DFT results

Hg4MgSeTe4 (Imm2, #44); PET-OMat-S (machine-learned potential) (remark: without LO-TO splitting); maximum zone-center phonon frequency (no LO-TO splitting): 253 cm^-1